Calculated properties

CuAg in P4/nmm, No. 129 / HSEsol (remark: doubtful: the k-mesh, or the interpolation on it, may be too coarse) / average DOS within approximately ±0.2 eV of the Fermi level 0.224 states/eV per atom / ⟨vF⟩ 12.16 10⁵ m/s
Fe2Co3Ge in P-3m1, No. 164, uniaxial strain ε = -3% along [0001] / MS-PBEl / average DOS within approximately ±0.2 eV of the Fermi level 0.401 states/eV per atom / spin polarization near EF -17.90 % / maximum local spin moment 2.967 μ_B
Pb5C4Ge in I-4 / optB88-vdW / average DOS within approximately ±0.2 eV of the Fermi level 0.051 states/eV per atom
MoAlOCl4 in C2, No. 5, same cell size and shape as MoTlOCl4 / rVV10 / average DOS within approximately ±0.2 eV of the Fermi level 0.087 states/eV per atom / spin polarization near EF 99.59 % / maximum local spin moment 1.849 μ_B
Hf3TaO in Pm-3m, No. 221, uniaxial strain ε = +4.5% along [110] / r2SCAN+SOC / average DOS within approximately ±0.2 eV of the Fermi level 0.480 states/eV per atom / strain energy Es 23.29 meV atom⁻¹ / σ (uniaxial, tension positive) 9.335 GPa
Lu2Ru3Pt in R-3m, No. 166 / WC / average DOS within approximately ±0.2 eV of the Fermi level 0.749 states/eV per atom
Ga2BiAs in R3m, No. 160 / r²SCAN / average DOS within approximately ±0.2 eV of the Fermi level 0.070 states/eV per atom
HfZrTi2N4 in Pmm2, No. 25 / mBEEF / average DOS within approximately ±0.2 eV of the Fermi level 0.274 states/eV per atom
Mg2Hf2Pd in I4/mmm, No. 139 / GGA-PBEsol / average DOS within approximately ±0.2 eV of the Fermi level 0.917 states/eV per atom / G_VRH 26.95 GPa / Young's modulus (Voigt–Reuss–Hill average) 71.62 GPa / C11 95.38 GPa / C12 50.14 GPa / C13 61.42 GPa
SrRuPb2O6 in R-3, No. 148 / OFR2 / average DOS within approximately ±0.2 eV of the Fermi level 0.291 states/eV per atom / spin polarization near EF 50.17 % / maximum local spin moment 1.307 μ_B
Hf2NbAg in P4/mmm, No. 123 / HSE / average DOS within approximately ±0.2 eV of the Fermi level 0.759 states/eV per atom / ⟨vF⟩ 4.608 10⁵ m/s
CaPdAuZn in R3m, No. 160 / WC / average DOS within approximately ±0.2 eV of the Fermi level 0.360 states/eV per atom / ⟨vF⟩ 8.022 10⁵ m/s
PtAg3 in Pm-3m, No. 221, under an applied pressure of 2 GPa / GGA-PBEsol (remark: doubtful) / average DOS within approximately ±0.2 eV of the Fermi level 0.300 states/eV per atom
YAl2Ge2 in P-3m1 / r²SCAN / average DOS within approximately ±0.2 eV of the Fermi level 0.301 states/eV per atom / unscreened plasma energy averaged over polarisation directions 4.803 eV / ab-plane unscreened plasma frequency 5.741 eV / orientation-averaged ρλ product 18.03 10⁻¹⁶ Ω m² / product of resistivity and electron mean free path in the ab plane 12.86 10⁻¹⁶ Ω m²
AuCuZn in P3m1, No. 156 / GGA-PBEsol / average DOS within approximately ±0.2 eV of the Fermi level 0.285 states/eV per atom / ⟨vF⟩ 10.85 10⁵ m/s / G_VRH 40.00 GPa / Young's modulus (Voigt–Reuss–Hill average) 110.2 GPa / C11 227.6 GPa / C12 120.1 GPa
iron monosulfide in P4/nmm, No. 129, under uniaxial strain of +2% in the [100] direction, other dimensions fixed / HISS / average DOS within approximately ±0.2 eV of the Fermi level 0.286 states/eV per atom / ⟨vF⟩ 4.791 10⁵ m/s
W2RuCu in Cmmm, No. 65, same cell size and shape as W2RuPt / rSCAN / average DOS within approximately ±0.2 eV of the Fermi level 0.602 states/eV per atom
V6CN2 in P312, No. 149, same cell size and shape as Ta6CN2 / r²SCAN / average DOS within approximately ±0.2 eV of the Fermi level 0.758 states/eV per atom
Pd2NiIn4 in R-3m, No. 166 / HSE / average DOS within approximately ±0.2 eV of the Fermi level 0.344 states/eV per atom
RuCoAl in Cmcm, No. 63, -0.8% (001) biaxial strain / GGA-PBEsol / average DOS within approximately ±0.2 eV of the Fermi level 0.928 states/eV per atom / spin polarization near EF -13.37 % / maximum local spin moment 1.509 μ_B / strain energy Es 2.216 meV atom⁻¹ / half-trace of the in-plane stress tensor (compression negative) -3.437 GPa
TiPdGe in P-62m, No. 189 / rev-vdW-DF2 / average DOS within approximately ±0.2 eV of the Fermi level 0.537 states/eV per atom
V2WMo in Fm-3m, No. 225, under an applied pressure of 1.5 GPa / v2-sregTM / average DOS within approximately ±0.2 eV of the Fermi level 0.775 states/eV per atom / ⟨vF⟩ 5.861 10⁵ m/s
W4NbC5 in Amm2, No. 38 / HSE / average DOS within approximately ±0.2 eV of the Fermi level 0.275 states/eV per atom
molybdenum triboride in R-3m, No. 166 / SCAN+rVV10 / average DOS within approximately ±0.2 eV of the Fermi level 0.103 states/eV per atom